{"compound": "SrIr2GaSn", "space_group": "P4/nmm", "method": "r2SCAN", "Sr 4d PDOS at EF (states/eV/Sr atom)": 0.30, "Ir 5d PDOS at EF (states/eV/Ir atom)": 0.37, "Ga 4s PDOS at EF (states/eV/Ga atom)": 0.063, "Ga 4p PDOS at EF (states/eV/Ga atom)": 0.36, "Sn 5s PDOS at EF (states/eV/Sn atom)": 0.061, "Sn 5p PDOS at EF (states/eV/Sn atom)": 0.23}
{"compound": "Co2FeGe", "space_group": "P4/mmm", "method": "r2SCAN", "calculated energy gap [eV]": 0.00}
{"compound": "Ca5P3", "space_group": "P63/mcm", "method": "r2SCAN", "average net Bader charge per Ca atom [e]": 1.35, "average net Bader charge per P atom [e]": -2.13}
{"compound": "Li2CuI4", "space_group": "P-42m", "method": "r2SCAN+rVV10", "energy separation to the next valence band of the same spin [eV]": 0.00}
{"compound": "Fe4GaAl3", "space_group": "Pmmm", "method": "r2SCAN", "electric field gradient Vzz at Ga [×10²¹ V/m²]": -2.63, "quadrupole asymmetry parameter for gallium": 0.28, "Ga quadrupolar coupling constant CQ (absolute value) [MHz]": 10.9, "highest zero-field quadrupole resonance frequency of the Ga nuclei [MHz]": 5.51}
{"compound": "Cs3K2OsO6", "space_group": "C2/m", "method": "r2SCAN", "Fermi-level DOS including spin-orbit effects [per eV per atom]": 0.34}
{"compound": "MgZr2Ti", "space_group": "P4/mmm", "method": "r2SCAN", "average net Bader charge per Mg atom [e]": 1.02, "average net Bader charge per Zr atom [e]": -0.68, "average net Bader charge per Ti atom [e]": 0.34}
{"compound": "Fe3Pd", "space_group": "P4/mmm", "method": "r2SCAN", "average net Bader charge per Fe atom [e]": 0.22, "average net Bader charge per Pd atom [e]": -0.65}